Calculated properties

Task: estimate the SevenNet-l3i5+D3(BJ) (machine-learned potential) result for monoclinic AlCu₂InO₄ (space group C2/m, no. 12).
Answer: ΔE_f -1.57 eV per atom

Measurements on BN (P63mc) find a formation enthalpy of -262 kJ/mol (w-BN (wurtzitic), 298 K, derived from measured w-BN to h-BN transformation enthalpy, differential scanning calorimetry).
Task: estimate the GGA-PBE result for w-BN (space group P63mc) (remark: doubtful: it includes the strain energy of another functional's geometry).
Answer: ΔE_f -1.16 eV per atom

Q: What does PBE+D3(BJ) give for trigonal Cd₃S₂Se (space group P3m1, no. 156) (remark: doubtful: it includes the strain energy of another functional's geometry)?
A: The ΔE_f is -0.63 eV per atom.

Task: estimate the LDA result for HfNbN2 (space group P-3m1).
Answer: ΔE_f -1.85 eV per atom

Q: What does LDA give for a sheet of monoclinic SSe₃SnTi (space group Pm, no. 6) (1 layer) (remark: doubtful: it includes the strain energy of another functional's geometry)?
A: The ΔE_f is -0.69 eV per atom.

Task: estimate the GGA-PBEsol result for CsRbAgBiBr6 (space group P4mm).
Answer: ΔE_f -1.18 eV per atom

Task: estimate the GGA-PBEsol result for rhombohedral LiNaNb₂O₆ (space group R3, no. 146).
Answer: ΔE_f -2.64 eV per atom

Q: What does GGA-PBEsol give for Cu2Sb-type AlGeMn (space group P4/nmm, no. 129)?
A: The ΔE_f is -0.23 eV per atom.

Q: What does SevenNet-0 (machine-learned potential) give for hexagonal CoCu (space group P6₃/mmc, no. 194)?
A: The ΔE_f is 0.14 eV per atom.

Task: estimate the LDA result for trigonal AgAu₂ (space group P3̄m1, no. 164) (remark: doubtful: it includes the strain energy of another functional's geometry).
Answer: ΔE_f -0.03 eV per atom

Task: estimate the GGA-PBE result for orthorhombic HfN₆NbTa₂Ti₂ (space group Pmm2, no. 25).
Answer: ΔE_f -1.30 eV per atom

Task: estimate the GGA-PBEsol result for a sheet of HfTiS2Se2 (space group P2/m) (1 layer) (remark: doubtful: it includes the strain energy of another functional's geometry).
Answer: ΔE_f -1.33 eV per atom